Simulation summary

| crystal | symmetry | method | remark | energy of mixing ΔE_mix (reference states: GaAsO4 and InAsO4, both in space group C2221) [meV/atom] |
|---|---|---|---|---|
| InGaAs2O8 | C2 | LDA | doubtful: it includes the strain energy of another functional's geometry | 7.020 |